Calculated properties

Calculations on an O atom (bonded to 1 Ga and 2 Zn at 1.84 to 1.97 Å) in InGaZnO<sub>4</sub> in the amorphous phase (pristine structure from quench run 3) with LAK on r2SCAN geometries (remark: such values missed their lab check; a learned potential made the glass) yield a nuclear quadrupole coupling constant C_Q of ¹⁷O of 4.76 MHz.